PtCoO2 in R-3m was studied in rSCAN, where its near-Fermi-level density of states (DOS, window half-width ≈ 0.2 eV) equals 0.128 states/eV per atom.

Within r2SCAN, Ta3Ni4 intermetallic in I4/mmm (+2% uniaxial strain along [100], other dimensions held) is found to have a near-Fermi-level density of states (DOS, window half-width ≈ 0.2 eV) of 0.472 states/eV per atom, a strain energy of 4.856 meV per atom and a σ_uniaxial (tensile > 0) of 5.729 GPa.

Mg3Pd4Pb2 intermetallic in P-3m1 was studied in MVS, where its near-Fermi-level density of states (DOS, window half-width ≈ 0.2 eV) equals 0.276 states/eV per atom.

Within SCAN+rVV10, Hf2N (hafnium nitride) in I41/amd is found to have a near-Fermi-level density of states (DOS, window half-width ≈ 0.2 eV) of 0.416 states/eV per atom.

HfFe4Zr in F-43m was studied in HSE06, where its near-Fermi-level density of states (DOS, window half-width ≈ 0.2 eV) equals 0.378 states/eV per atom, its spin polarisation in the vicinity of the Fermi level equals 21.62 % and its largest single-site spin moment (m_max) equals 2.761 μ_B.

YBi intermetallic in Pm-3m (on the lattice of ScBi) was studied in r2SCAN, where its near-Fermi-level density of states (DOS, window half-width ≈ 0.2 eV) equals 0.875 states/eV per atom.

Hg4Ag3 intermetallic in I4/mmm was studied in AM05, where its near-Fermi-level density of states (DOS, window half-width ≈ 0.2 eV) equals 0.321 states/eV per atom.

Within r2SCAN+D3(BJ), HfTaSnS6 in Cm (on the lattice of HfVSnS6) is found to have a near-Fermi-level density of states (DOS, window half-width ≈ 0.2 eV) of 0.223 states/eV per atom.